DFT results

BaPrZnSbO6 (R3); HSE06 (remark: 4f levels left out); calculated bandgap energy: 3.96 eV
MnScThO5 (Pbam); r²SCAN+U; calculated bandgap energy: 1.45 eV
GaAlS3 (C2/m), spin polarisation off; r²SCAN+rVV10; calculated bandgap energy: 1.19 eV
Ag2IrWO6 (Cmcm); r²SCAN; calculated bandgap energy: 0.00 eV